Computed values

gaseous Hhfac, name: hexafluoroacetylacetone (enol) by binary-encounter-Bethe (BEB) theory on Hartree-Fock orbitals with an ωB97M-V threshold (remark: not checked against measurements) => electron-impact ionization rate coefficient (Maxwellian electrons, kT = 2 eV) 8.5e-17 m³/s, electron-impact ionization rate coefficient (Maxwellian electrons, kT = 3 eV) 8.5e-16 m³/s, electron-impact ionization rate coefficient (Maxwellian electrons, kT = 5 eV) 7.6e-15 m³/s, electron-impact ionization rate coefficient (Maxwellian electrons, kT = 10 eV) 5.8e-14 m³/s
gaseous BiI, name: bismuth monoiodide by binary-encounter-Bethe (BEB) theory on Hartree-Fock orbitals with an ωB97M-V threshold (remark: not checked against measurements) => electron-impact ionization rate coefficient (Maxwellian electrons, kT = 2 eV) 1.2e-15 m³/s, electron-impact ionization rate coefficient (Maxwellian electrons, kT = 3 eV) 6.8e-15 m³/s, electron-impact ionization rate coefficient (Maxwellian electrons, kT = 5 eV) 3.1e-14 m³/s, electron-impact ionization rate coefficient (Maxwellian electrons, kT = 10 eV) 1.1e-13 m³/s
gaseous Ru(C2H4), name: (ethylene)ruthenium by binary-encounter-Bethe (BEB) theory on Hartree-Fock orbitals with an ωB97M-V threshold (remark: not checked against measurements; Hartree-Fock's electronic state may differ from DFT's) => electron-impact ionization rate coefficient (Maxwellian electrons, kT = 2 eV) 1.3e-15 m³/s, electron-impact ionization rate coefficient (Maxwellian electrons, kT = 3 eV) 6.6e-15 m³/s, electron-impact ionization rate coefficient (Maxwellian electrons, kT = 5 eV) 2.9e-14 m³/s, electron-impact ionization rate coefficient (Maxwellian electrons, kT = 10 eV) 1.1e-13 m³/s
gaseous Si(OMe)2(OEt), name: ethoxodimethoxosilicon by binary-encounter-Bethe (BEB) theory on Hartree-Fock orbitals with an ωB97M-V threshold (remark: not checked against measurements) => electron-impact ionization rate coefficient (Maxwellian electrons, kT = 2 eV) 4.5e-16 m³/s, electron-impact ionization rate coefficient (Maxwellian electrons, kT = 3 eV) 3e-15 m³/s, electron-impact ionization rate coefficient (Maxwellian electrons, kT = 5 eV) 1.9e-14 m³/s, electron-impact ionization rate coefficient (Maxwellian electrons, kT = 10 eV) 1.1e-13 m³/s
gaseous Mn(CO), name: carbonylmanganese by binary-encounter-Bethe (BEB) theory on Hartree-Fock orbitals with an ωB97M-V threshold (remark: not checked against measurements; Hartree-Fock's electronic state may differ from DFT's) => electron-impact ionization rate coefficient (Maxwellian electrons, kT = 2 eV) 1.1e-15 m³/s, electron-impact ionization rate coefficient (Maxwellian electrons, kT = 3 eV) 5.2e-15 m³/s, electron-impact ionization rate coefficient (Maxwellian electrons, kT = 5 eV) 2e-14 m³/s, electron-impact ionization rate coefficient (Maxwellian electrons, kT = 10 eV) 6.9e-14 m³/s
gaseous Zn(OH)(acac), name: (acetylacetonato)(hydroxo)zinc by binary-encounter-Bethe (BEB) theory on Hartree-Fock orbitals with an ωB97M-V threshold (remark: not checked against measurements) => electron-impact ionization rate coefficient (Maxwellian electrons, kT = 2 eV) 3e-16 m³/s, electron-impact ionization rate coefficient (Maxwellian electrons, kT = 3 eV) 2.4e-15 m³/s, electron-impact ionization rate coefficient (Maxwellian electrons, kT = 5 eV) 1.7e-14 m³/s, electron-impact ionization rate coefficient (Maxwellian electrons, kT = 10 eV) 9.8e-14 m³/s
gaseous MoO2(Me-amd), name: (N,N'-dimethylacetamidinato)dioxomolybdenum by binary-encounter-Bethe (BEB) theory on Hartree-Fock orbitals with an ωB97M-V threshold (remark: not checked against measurements; Hartree-Fock's electronic state may differ from DFT's) => electron-impact ionization rate coefficient (Maxwellian electrons, kT = 2 eV) 5.4e-16 m³/s, electron-impact ionization rate coefficient (Maxwellian electrons, kT = 3 eV) 3.6e-15 m³/s, electron-impact ionization rate coefficient (Maxwellian electrons, kT = 5 eV) 2.2e-14 m³/s, electron-impact ionization rate coefficient (Maxwellian electrons, kT = 10 eV) 1.2e-13 m³/s
gaseous BOI, name: iodooxoboron by binary-encounter-Bethe (BEB) theory on Hartree-Fock orbitals with an ωB97M-V threshold (remark: not checked against measurements) => electron-impact ionization rate coefficient (Maxwellian electrons, kT = 2 eV) 1.8e-16 m³/s, electron-impact ionization rate coefficient (Maxwellian electrons, kT = 3 eV) 1.6e-15 m³/s, electron-impact ionization rate coefficient (Maxwellian electrons, kT = 5 eV) 1e-14 m³/s, electron-impact ionization rate coefficient (Maxwellian electrons, kT = 10 eV) 5.4e-14 m³/s
gaseous HfCl3, name: hafnium trichloride by binary-encounter-Bethe (BEB) theory on Hartree-Fock orbitals with an ωB97M-V threshold (remark: not checked against measurements; Hartree-Fock's electronic state may differ from DFT's) => electron-impact ionization rate coefficient (Maxwellian electrons, kT = 2 eV) 3.7e-16 m³/s, electron-impact ionization rate coefficient (Maxwellian electrons, kT = 3 eV) 2.8e-15 m³/s, electron-impact ionization rate coefficient (Maxwellian electrons, kT = 5 eV) 1.8e-14 m³/s, electron-impact ionization rate coefficient (Maxwellian electrons, kT = 10 eV) 9.3e-14 m³/s
gaseous LaCp, name: (cyclopentadienyl)lanthanum by binary-encounter-Bethe (BEB) theory on Hartree-Fock orbitals with an ωB97M-V threshold (remark: not checked against measurements; its ionization threshold is unsure; Hartree-Fock's electronic state may differ from DFT's; a ground state's spin is unsure; spin-contaminated) => electron-impact ionization rate coefficient (Maxwellian electrons, kT = 2 eV) 9.2e-15 m³/s, electron-impact ionization rate coefficient (Maxwellian electrons, kT = 3 eV) 2.8e-14 m³/s, electron-impact ionization rate coefficient (Maxwellian electrons, kT = 5 eV) 8.2e-14 m³/s, electron-impact ionization rate coefficient (Maxwellian electrons, kT = 10 eV) 2.3e-13 m³/s
gaseous AlMe(OH), name: hydroxo(methyl)aluminium by binary-encounter-Bethe (BEB) theory on Hartree-Fock orbitals with an ωB97M-V threshold (remark: not checked against measurements) => electron-impact ionization rate coefficient (Maxwellian electrons, kT = 2 eV) 5.8e-16 m³/s, electron-impact ionization rate coefficient (Maxwellian electrons, kT = 3 eV) 3e-15 m³/s, electron-impact ionization rate coefficient (Maxwellian electrons, kT = 5 eV) 1.5e-14 m³/s, electron-impact ionization rate coefficient (Maxwellian electrons, kT = 10 eV) 6.3e-14 m³/s
gaseous IrF(CO)2, name: dicarbonylfluoroiridium by binary-encounter-Bethe (BEB) theory on Hartree-Fock orbitals with an ωB97M-V threshold (remark: not checked against measurements; Hartree-Fock's electronic state may differ from DFT's) => electron-impact ionization rate coefficient (Maxwellian electrons, kT = 2 eV) 1.7e-16 m³/s, electron-impact ionization rate coefficient (Maxwellian electrons, kT = 3 eV) 1.5e-15 m³/s, electron-impact ionization rate coefficient (Maxwellian electrons, kT = 5 eV) 1e-14 m³/s, electron-impact ionization rate coefficient (Maxwellian electrons, kT = 10 eV) 6e-14 m³/s
gaseous BMeF, name: fluoro(methyl)boron by binary-encounter-Bethe (BEB) theory on Hartree-Fock orbitals with an ωB97M-V threshold (remark: not checked against measurements) => electron-impact ionization rate coefficient (Maxwellian electrons, kT = 2 eV) 2e-16 m³/s, electron-impact ionization rate coefficient (Maxwellian electrons, kT = 3 eV) 1.2e-15 m³/s, electron-impact ionization rate coefficient (Maxwellian electrons, kT = 5 eV) 6.8e-15 m³/s, electron-impact ionization rate coefficient (Maxwellian electrons, kT = 10 eV) 3.5e-14 m³/s
gaseous Mo(C4H6)(CO)2, name: (butadiene)dicarbonylmolybdenum by binary-encounter-Bethe (BEB) theory on Hartree-Fock orbitals with an ωB97M-V threshold (remark: not checked against measurements; Hartree-Fock's electronic state may differ from DFT's) => electron-impact ionization rate coefficient (Maxwellian electrons, kT = 2 eV) 1.3e-15 m³/s, electron-impact ionization rate coefficient (Maxwellian electrons, kT = 3 eV) 6.9e-15 m³/s, electron-impact ionization rate coefficient (Maxwellian electrons, kT = 5 eV) 3.4e-14 m³/s, electron-impact ionization rate coefficient (Maxwellian electrons, kT = 10 eV) 1.5e-13 m³/s
gaseous CrCl2, name: chromium dichloride by binary-encounter-Bethe (BEB) theory on Hartree-Fock orbitals with an ωB97M-V threshold (remark: not checked against measurements; Hartree-Fock's electronic state may differ from DFT's) => electron-impact ionization rate coefficient (Maxwellian electrons, kT = 2 eV) 1.8e-16 m³/s, electron-impact ionization rate coefficient (Maxwellian electrons, kT = 3 eV) 1.8e-15 m³/s, electron-impact ionization rate coefficient (Maxwellian electrons, kT = 5 eV) 1.3e-14 m³/s, electron-impact ionization rate coefficient (Maxwellian electrons, kT = 10 eV) 6.8e-14 m³/s
gaseous Pd(allyl)(OH), name: (allyl)(hydroxo)palladium by binary-encounter-Bethe (BEB) theory on Hartree-Fock orbitals with an ωB97M-V threshold (remark: not checked against measurements; Hartree-Fock's electronic state may differ from DFT's) => electron-impact ionization rate coefficient (Maxwellian electrons, kT = 2 eV) 3.9e-16 m³/s, electron-impact ionization rate coefficient (Maxwellian electrons, kT = 3 eV) 2.8e-15 m³/s, electron-impact ionization rate coefficient (Maxwellian electrons, kT = 5 eV) 1.8e-14 m³/s, electron-impact ionization rate coefficient (Maxwellian electrons, kT = 10 eV) 9.1e-14 m³/s